Computed values

According to HSE06 hybrid DFT, a neutral yttrium vacancy in YWN₃ [R3c] (40-atom supercell, elemental reference states) (remark: doubtful: it includes the strain energy of another functional's geometry) has an energy of formation of 10.49 eV.

According to r2SCAN meta-GGA, a neutral Mo vacancy in TiMoAl4 [I-4m2] (48-atom cell, from the pure elements) has an energy of formation of 0.51 eV.

According to HSE06 hybrid DFT, a neutral sulfur vacancy (site 6 of 6) in Li₂In₂SiS₆ [Cc] (44-atom supercell, elemental reference states) has an energy of formation of 2.41 eV.

At the HSE06 hybrid DFT level, the neutral cesium self-interstitial in CsMg₄As₃ [P4/mmm] (32-atom supercell, elemental reference states) (remark: doubtful: it includes the strain energy of another functional's geometry) shows an energy of formation of 2.67 eV.

At the PET-OMat-S (machine-learned potential) level, a neutral La-on-Ga antisite in La2Ga2Sn [P4/mbm] (30-atom cell, from the pure elements) shows an energy of formation of 2.08 eV.

According to r2SCAN meta-GGA, a neutral Si interstitial in SrLaSi3 [Cmcm] (30-atom cell, from the pure elements) has an energy of formation of 2.58 eV.

According to AM05, a neutral magnesium vacancy (site 2 of 2) in Mg₄Ta₃TiN₈ [R3̄m] (32-atom supercell, elemental reference states) (remark: doubtful: it includes the strain energy of another functional's geometry) has an energy of formation of 2.26 eV.

According to r2SCAN meta-GGA, a neutral zirconium vacancy in ZrTiGeSi₃ [C222₁] (36-atom supercell, elemental reference states) has an energy of formation of 3.98 eV.

At the PET-OMAD-S (machine-learned potential) level, the neutral sulfur self-interstitial in TaSn₄S₇Se₃ [P3m1] (45-atom supercell, elemental reference states) (remark: doubtful: it includes the strain energy of another functional's geometry) shows an energy of formation of 1.27 eV.

According to HSE06 hybrid DFT, a neutral Cr-on-V antisite (next to 4 Cr, 1 Mn and 9 V) in V4CrMn [P4/mmm] (24-atom cell, from the pure elements) (remark: doubtful: it includes the strain energy of another functional's geometry) has an energy of formation of 1.09 eV.

At the HSE06 hybrid DFT level, a neutral ruthenium vacancy in Sc₃Ru₂IrAl₃ [P6̄2m] (27-atom supercell, elemental reference states) (remark: doubtful: it includes the strain energy of another functional's geometry) shows an energy of formation of 1.07 eV.

At the SevenNet-0 (machine-learned potential) level, a neutral carbon vacancy (site 4 of 4) in Hf₄Zr₃C₇ [R3̄m] (42-atom supercell, elemental reference states) shows an energy of formation of 1.49 eV.